DFT results

- SrBa₂B₂O₆ (R3̄m): GGA-PBEsol elastic stiffness coefficient c33 87.23 GPa, elastic stiffness coefficient c44 25.17 GPa, Poisson's ratio (Voigt–Reuss–Hill average) 0.323, aggregate compressional wave velocity VP 5.076 km s⁻¹, transverse elastic wave velocity in the polycrystal 2.597 km s⁻¹, elastic-constant Debye temperature TD 353.7 K
- Cu₂TeBr₆ (R3̄): optPBE-vdW elastic stiffness coefficient c33 19.48 GPa, elastic stiffness coefficient c44 4.14 GPa, Poisson's ratio (Voigt–Reuss–Hill average) 0.296
- Pd₃W (P6₃/mmc): HSEsol elastic stiffness coefficient c33 471.7 GPa, elastic stiffness coefficient c44 80.61 GPa, Poisson's ratio (Voigt–Reuss–Hill average) 0.334, aggregate compressional wave velocity VP 5.247 km s⁻¹, transverse elastic wave velocity in the polycrystal 2.621 km s⁻¹, elastic-constant Debye temperature TD 360.0 K
- Cu₃K₃Sb₂ (R3̄m): DFT-LDA elastic stiffness coefficient c33 49.71 GPa, elastic stiffness coefficient c44 16.75 GPa, Poisson's ratio (Voigt–Reuss–Hill average) 0.294, aggregate compressional wave velocity VP 3.143 km s⁻¹, transverse elastic wave velocity in the polycrystal 1.698 km s⁻¹, elastic-constant Debye temperature TD 192.1 K
- Ag2HfZn3 (P4/mmm): GGA-PBEsol elastic stiffness coefficient c33 137.7 GPa, elastic stiffness coefficient c44 72.93 GPa, orientationally averaged unscreened plasma frequency 5.554 eV, in-plane Drude plasma frequency 6.218 eV, c-axis Drude plasma frequency 3.900 eV, orientationally averaged ρλ figure of merit 11.85 10⁻¹⁶ Ω m²
- Mo₃Ta₄ (P6/mmm): GGA-PBEsol elastic stiffness coefficient c33 378.1 GPa, elastic stiffness coefficient c44 43.22 GPa, Poisson's ratio (Voigt–Reuss–Hill average) 0.376, aggregate compressional wave velocity VP 4.745 km s⁻¹, transverse elastic wave velocity in the polycrystal 2.113 km s⁻¹, elastic-constant Debye temperature TD 275.6 K
- Al₈Zr₃Lu (P3m1): GGA-PBEsol elastic stiffness coefficient c33 208.7 GPa, elastic stiffness coefficient c44 84.03 GPa, Poisson's ratio (Voigt–Reuss–Hill average) 0.188, aggregate compressional wave velocity VP 6.619 km s⁻¹, transverse elastic wave velocity in the polycrystal 4.105 km s⁻¹, elastic-constant Debye temperature TD 517.4 K
- delafossite CuCoO2 (R-3m): GGA-PBEsol elastic stiffness coefficient c33 543.3 GPa, elastic stiffness coefficient c44 38.28 GPa, Poisson's ratio (Voigt–Reuss–Hill average) 0.346, aggregate compressional wave velocity VP 6.731 km s⁻¹, transverse elastic wave velocity in the polycrystal 3.264 km s⁻¹, elastic-constant Debye temperature TD 512.8 K
- MgCdPt2In2 (P-4m2): GGA-PBEsol elastic stiffness coefficient c33 132.9 GPa, elastic stiffness coefficient c44 20.44 GPa, Poisson's ratio (Voigt–Reuss–Hill average) 0.392, aggregate compressional wave velocity VP 3.588 km s⁻¹, transverse elastic wave velocity in the polycrystal 1.512 km s⁻¹, elastic-constant Debye temperature TD 184.4 K
- SnSr₂BaC (P4/mmm): HSE elastic stiffness coefficient c33 88.73 GPa, elastic stiffness coefficient c44 28.90 GPa, Poisson's ratio (Voigt–Reuss–Hill average) 0.178, aggregate compressional wave velocity VP 4.045 km s⁻¹, transverse elastic wave velocity in the polycrystal 2.533 km s⁻¹, elastic-constant Debye temperature TD 263.1 K
- MoWO5 (I4mm): r²SCAN elastic stiffness coefficient c33 146.0 GPa, elastic stiffness coefficient c44 15.36 GPa, Poisson's ratio (Voigt–Reuss–Hill average) 0.351
- OsCuAl (P4/nmm): HSE elastic stiffness coefficient c33 211.9 GPa, elastic stiffness coefficient c44 127.9 GPa, Poisson's ratio (Voigt–Reuss–Hill average) 0.266, aggregate compressional wave velocity VP 5.326 km s⁻¹, transverse elastic wave velocity in the polycrystal 3.009 km s⁻¹, elastic-constant Debye temperature TD 421.4 K
- LuAl3O6 (R3): GGA-PBEsol elastic stiffness coefficient c33 312.5 GPa, elastic stiffness coefficient c44 103.4 GPa, highest Γ-point phonon frequency of the simulation cell 727.2 cm⁻¹, Poisson's ratio (Voigt–Reuss–Hill average) 0.273, aggregate compressional wave velocity VP 7.489 km s⁻¹, transverse elastic wave velocity in the polycrystal 4.188 km s⁻¹
- SnZrTe₄ (P3m1): rVV10 elastic stiffness coefficient c33 30.99 GPa, elastic stiffness coefficient c44 3.76 GPa, Poisson's ratio (Voigt–Reuss–Hill average) 0.362
- SnCd₂Mg (P4/mmm): HSE elastic stiffness coefficient c33 69.03 GPa, elastic stiffness coefficient c44 11.83 GPa, Poisson's ratio (Voigt–Reuss–Hill average) 0.388, aggregate compressional wave velocity VP 3.134 km s⁻¹, transverse elastic wave velocity in the polycrystal 1.343 km s⁻¹, elastic-constant Debye temperature TD 159.1 K
- Cu₄Ni₆LuLa (P6/mmm): GGA-PBEsol elastic stiffness coefficient c33 288.2 GPa, elastic stiffness coefficient c44 65.18 GPa, highest Γ-point phonon frequency of the simulation cell 332.0 cm⁻¹, ΔE_mix vs. P6/mmm LaNi₃Cu₂ and P6/mmm LuNi₃Cu₂ 4.318 meV atom⁻¹, Poisson's ratio (Voigt–Reuss–Hill average) 0.306, aggregate compressional wave velocity VP 5.081 km s⁻¹
- AgNiBa₂N (P4/mmm): HSE elastic stiffness coefficient c33 162.2 GPa, elastic stiffness coefficient c44 19.98 GPa, Poisson's ratio (Voigt–Reuss–Hill average) 0.287, aggregate compressional wave velocity VP 3.787 km s⁻¹, transverse elastic wave velocity in the polycrystal 2.071 km s⁻¹, elastic-constant Debye temperature TD 238.2 K
- KNa2Au3P2 (R-3m): GGA-PBEsol elastic stiffness coefficient c33 70.51 GPa, elastic stiffness coefficient c44 16.44 GPa, Poisson's ratio (Voigt–Reuss–Hill average) 0.327, aggregate compressional wave velocity VP 2.839 km s⁻¹, transverse elastic wave velocity in the polycrystal 1.440 km s⁻¹, elastic-constant Debye temperature TD 169.6 K
- Cu₂Cd₃Zr₃ (P6̄2m): GGA-PBEsol elastic stiffness coefficient c33 110.9 GPa, elastic stiffness coefficient c44 41.56 GPa, Poisson's ratio (Voigt–Reuss–Hill average) 0.388, aggregate compressional wave velocity VP 4.111 km s⁻¹, transverse elastic wave velocity in the polycrystal 1.760 km s⁻¹, elastic-constant Debye temperature TD 223.7 K
- La2Ag2SiGa (P3m1): GGA-PBEsol elastic stiffness coefficient c33 71.41 GPa, elastic stiffness coefficient c44 32.94 GPa, orientationally averaged unscreened plasma frequency 2.621 eV, in-plane Drude plasma frequency 2.805 eV, c-axis Drude plasma frequency 2.206 eV, orientationally averaged ρλ figure of merit 19.65 10⁻¹⁶ Ω m²
- Cu₂Zr₂GeSiSb₂ (P4̄m2): GGA-PBEsol elastic stiffness coefficient c33 128.6 GPa, elastic stiffness coefficient c44 57.20 GPa, Poisson's ratio (Voigt–Reuss–Hill average) 0.296, aggregate compressional wave velocity VP 4.965 km s⁻¹, transverse elastic wave velocity in the polycrystal 2.673 km s⁻¹, elastic-constant Debye temperature TD 339.5 K
- ZnZr₄SiC₂ (P6̄m2): GGA-PBEsol elastic stiffness coefficient c33 219.4 GPa, elastic stiffness coefficient c44 49.07 GPa, Poisson's ratio (Voigt–Reuss–Hill average) 0.296, aggregate compressional wave velocity VP 5.978 km s⁻¹, transverse elastic wave velocity in the polycrystal 3.219 km s⁻¹, elastic-constant Debye temperature TD 423.0 K
- GaAgZr₄ (I422): GGA-PBEsol elastic stiffness coefficient c33 162.1 GPa, elastic stiffness coefficient c44 31.59 GPa, Poisson's ratio (Voigt–Reuss–Hill average) 0.368, aggregate compressional wave velocity VP 4.634 km s⁻¹, transverse elastic wave velocity in the polycrystal 2.118 km s⁻¹, elastic-constant Debye temperature TD 261.4 K
- NbTaZr₂Ge₂ (P4̄m2): GGA-PBEsol elastic stiffness coefficient c33 328.6 GPa, elastic stiffness coefficient c44 87.13 GPa, orientationally averaged unscreened plasma frequency 3.845 eV, in-plane Drude plasma frequency 4.335 eV, c-axis Drude plasma frequency 2.601 eV, orientationally averaged ρλ figure of merit 18.54 10⁻¹⁶ Ω m²
- Nb2Ru (P-3m1): HSE elastic stiffness coefficient c33 348.8 GPa, elastic stiffness coefficient c44 133.6 GPa, Poisson's ratio (Voigt–Reuss–Hill average) 0.310, aggregate compressional wave velocity VP 6.206 km s⁻¹, transverse elastic wave velocity in the polycrystal 3.253 km s⁻¹, elastic-constant Debye temperature TD 428.9 K
- PtHf₃Se₈ (P3̄m1): HSE06+D3(BJ) elastic stiffness coefficient c33 56.63 GPa, elastic stiffness coefficient c44 21.12 GPa, Poisson's ratio (Voigt–Reuss–Hill average) 0.213
- β-SrCN₂: r²SCAN elastic stiffness coefficient c33 150.4 GPa, elastic stiffness coefficient c44 3.64 GPa, Poisson's ratio (Voigt–Reuss–Hill average) 0.402
- MoTiN (P4/nmm): HSE elastic stiffness coefficient c33 517.3 GPa, elastic stiffness coefficient c44 125.0 GPa, Poisson's ratio (Voigt–Reuss–Hill average) 0.269, aggregate compressional wave velocity VP 7.957 km s⁻¹, transverse elastic wave velocity in the polycrystal 4.476 km s⁻¹, elastic-constant Debye temperature TD 655.4 K
- NbTiSr₂O₆ (I4/m): GGA-PBEsol elastic stiffness coefficient c33 358.3 GPa, elastic stiffness coefficient c44 46.32 GPa, Poisson's ratio (Voigt–Reuss–Hill average) 0.310, aggregate compressional wave velocity VP 7.140 km s⁻¹, transverse elastic wave velocity in the polycrystal 3.745 km s⁻¹, elastic-constant Debye temperature TD 539.4 K
- GaAlSb2 (P-4m2): GGA-PBEsol elastic stiffness coefficient c33 80.43 GPa, elastic stiffness coefficient c44 37.82 GPa, Poisson's ratio (Voigt–Reuss–Hill average) 0.262, empirical Vickers hardness estimate 4.529 GPa, aggregate compressional wave velocity VP 4.368 km s⁻¹, transverse elastic wave velocity in the polycrystal 2.480 km s⁻¹ [experiment: Al0.5Ga0.5Sb (alloy, F-43m): Knoop hardness 335 kgf/mm², or 3.29 GPa (polycrystal)]
- ScY₃C₂ (R3̄m): HSE elastic stiffness coefficient c33 120.5 GPa, elastic stiffness coefficient c44 19.04 GPa, highest Γ-point phonon frequency of the simulation cell 531.7 cm⁻¹, ΔE_mix vs. R3̄m Y₂C and R3̄m Sc₂C 23.83 meV atom⁻¹, Poisson's ratio (Voigt–Reuss–Hill average) 0.273, aggregate compressional wave velocity VP 5.382 km s⁻¹
- Ca4N2HCl (R-3m): PBE0 elastic stiffness coefficient c33 92.24 GPa, elastic stiffness coefficient c44 30.87 GPa, Poisson's ratio (Voigt–Reuss–Hill average) 0.217, aggregate compressional wave velocity VP 6.489 km s⁻¹, transverse elastic wave velocity in the polycrystal 3.900 km s⁻¹, elastic-constant Debye temperature TD 494.3 K